Calculated properties

Compound	Space group	System	Theory	Remark	Result
LiSnAs	R-3m	(10-11) surface, 14.4 Å film	HSE03	-	EA 3.16 eV
ordered Cd₀.₅Zn₀.₅O(010) slab	Cmc2₁	12.6-Å-thick slab	r2SCAN+SOC	-	EA 5.08 eV
NiPS(010) slab	P2₁/c	10.9-Å-thick slab	MACE-MPA-0 (machine-learned potential)	-	surface energy σ 0.47 J/m2
Hf₃N₂Sn	P6₃/mmc	neutral missing tin atom (v_Sn), 36-site supercell, all Δμ = 0 relative to the elemental phases	MACE-MPA-0 (machine-learned potential)	-	defect formation enthalpy ΔHf 1.61 eV
O₄WZn(010) slab	P2₁/c	4.7-Å-thick slab	r2SCAN+SOC	-	calculated minimum vertical band gap 3.324 eV
CeFe2P2	I4/mmm	(100) surface, 3.8 Å film	HSE06	doubtful: it includes the strain energy of another functional's geometry	surface energy σ 1.74 J/m2
InMgSr₃(001) slab	Cmcm	11.5-Å-thick slab	TM	doubtful: it includes the strain energy of another functional's geometry	surface energy σ 0.59 J/m2
Mo₃Nb₂W₆	C2/m	-	GGA-PBEsol	-	bulk modulus B 284 GPa
Pt₂S₃	C2/m	boron-on-sulfur substitution (B_S) (site 3 of 3), substitution level 1/18	HSE06+D3(BJ)	-	near-Fermi-level density of states (DOS, window half-width ≈ 0.4 eV) 0.155 states/eV per atom
ordered In₀.₇₅Al₀.₂₅As	Cm	neutral missing indium atom (v_In) (site 2 of 6), 48-site supercell, all Δμ = 0 relative to the elemental phases	MACE-MPA-0 (machine-learned potential)	-	defect formation enthalpy ΔHf 2.28 eV
Fe₁₃Ge₃	Pm3̄m	osmium-on-iron substitution (Os_Fe) (site 2 of 4), substitution level 1/26	GGA-PBEsol	-	ΔE_sub 0.48 eV
CdI₂	R3̄m	two-dimensional crystal, thickness of 2 layers	r2SCAN+D3(BJ)-ATM	-	electron effective mass m* 0.46 m_e
LaYAl2	Fm-3m	-	HSE06	-	near-Fermi-level density of states (DOS, window half-width ≈ 0.4 eV) 0.309 states/eV per atom
Ba₂Hg	I4/mmm	gold-on-mercury substitution (Au_Hg), substitution level 1/9	PET-MAD-S 1.6 (machine-learned potential)	-	ΔE_sub -0.40 eV
Ba₅O₅SSr	Cm	-	HSE06	-	electron effective mass m* 0.59 m_e
As₃S₂SbSn₄Te₈	Cm	-	rev-vdW-DF2	-	V/N 28.9 Å³/atom
LaYSeS	R3m	neutral Se vacancy, 28-atom cell, from the pure elements	GGA-PBEsol	-	defect formation enthalpy ΔHf 4.26 eV
Br₆Ca₂Hg	C2/m	two-dimensional crystal, thickness of 2 layers	LDA	-	valence band maximum below the vacuum level 7.48 eV
Cd2SnO4	Pbam	Ni substituting for Sn, 1 in 4	GAM	doubtful: it includes the strain energy of another functional's geometry	ΔE_sub 4.71 eV
HfMoRhZr	P4mm	neutral missing molybdenum atom (v_Mo), 32-site supercell, all Δμ = 0 relative to the elemental phases	r2SCAN+SOC	doubtful: it includes the strain energy of another functional's geometry	defect formation enthalpy ΔHf 1.99 eV
CaGa₂Mg(110) slab	Fm3̄m	4.9-Å-thick slab	PET-OMAD-S (machine-learned potential)	-	surface energy σ 0.52 J/m2
ordered ZnS₀.₈Se₀.₂(100) slab	I4̄m2	3.8-Å-thick slab	r²SCAN	-	mean nearest-neighbour (NN) spacing 2.260 angstrom; slab thickness between the outermost nuclei 2.921 angstrom; shortest nearest-neighbor distance 2.242 angstrom
IrZr(001) slab	Cmcm	6.5-Å-thick slab	HSE06	-	near-Fermi-level density of states (DOS, window half-width ≈ 0.2 eV) 0.451 states/eV per atom
Hf₂S₃Se₃Ta	R3	-	r2SCAN+rVV10	doubtful: it includes the strain energy of another functional's geometry	heat of formation -1.47 eV/atom
Se₃V₂(110) slab	P1̄	8.0-Å-thick slab	HSE06	not the ground state; doubtful	calculated VBM–CBM gap 0.90 eV
ordered Rb₀.₅K₀.₅N₂(010) slab	C2/m	8.9-Å-thick slab	LDA	-	WF 1.65 eV
BiGaSb₂Se₆	-	two-dimensional crystal	HSE06	doubtful	EA 4.63 eV
Ta5Mo4Ni	P4/mmm	-	GGA-PBEsol	-	near-Fermi-level density of states (DOS, window half-width ≈ 0.2 eV) 0.782 states/eV per atom; polycrystalline shear modulus in the Voigt-Reuss-Hill approximation 78.59 GPa; polycrystalline Young's modulus (Hill) 212.5 GPa; stiffness matrix element C11 382.5 GPa; stiffness matrix element C12 183.1 GPa; stiffness matrix element C13 158.8 GPa
Ni₂Pt₇	-	thin (112̄0)-oriented layer, film thickness ~7 Å, {211}-oriented with respect to the parent cubic axes, Au in place of the outermost Pt	HSEsol	-	net magnetization 0.45 μB per atom
Ti4WGe3	I4/mcm	(101) surface, 11.3 Å film	GGA-PBEsol	-	near-Fermi-level density of states (DOS, window half-width ≈ 0.2 eV) 0.926 states/eV per atom
Pt2CuAl	I4/mmm	(100) surface, 9.9 Å film	HSE06	-	calculated VBM–CBM gap 0.00 eV
HKNaP	P3m1	-	HSE06	-	heat of formation -0.36 eV/atom